DFT results

[PBE] Mn2NiAuSb2 (space group R3m), +1% biaxial strain in the (0001) plane: near-Fermi-level density of states (DOS, window half-width ≈ 0.2 eV) = 0.234 states/eV per atom, spin polarization around the Fermi energy = 54.36 %, maximum local spin moment = 4.056 μ_B, elastic strain energy = 1.636 meV/atom, average in-plane normal stress (+ tensile, − compressive) = 1.433 GPa
[rev-vdW-DF2] HfFeGe (space group P-62m), -3% biaxial strain in the (10-10) plane, other dimensions held: near-Fermi-level density of states (DOS, window half-width ≈ 0.2 eV) = 0.522 states/eV per atom